Computed values

| Formula | Symmetry | Case | Theory | Result |
|---|---|---|---|---|
| Y5InTe4 | - | (001) film, about 9 Å thick (on the ordered crystal's own axes), with Tl for the outermost In | HISS | N(E) within ~0.2 eV of E_F 0.307 states/eV per atom |
| orthorhombic Ni3 V2 | Cmcm | (100) surface plane, film thickness 6.3 Å | HSE06 | N(E) within ~0.2 eV of E_F 0.415 states/eV per atom; spin polarization P close to the Fermi level 15.13 %; maximum site-projected spin moment 1.468 μ_B |
| trigonal In3 Pd2 Y3 | P31m | - | AM05 | N(E) within ~0.4 eV of E_F 0.602 states/eV per atom |
| tetragonal La4 Mg1 Zn1 | P4/mmm | V_Mg^{×}, simulation box of 24 atoms | HSE06 | N(E) within ~0.4 eV of E_F 1.022 states/eV per atom |